First-principles data

We ran DFT-r2SCAN on AlCo2Ir (space group P4/mmm, #123) and found that its formation energy is -0.08 eV per atom.
We ran BEEF-vdW on Cd4ZnS5 (space group I-4) and found that its formation energy is -0.72 eV per atom.
We ran MACE-MPA-0 (machine-learned potential) on SnZnYb (space group P6_3mc, #186) and found that its formation energy is -0.58 eV per atom.
When Sn4AgPd2 (space group R-3m, #166) is calculated with DFT-r2SCAN, the formation energy is -0.27 eV per atom.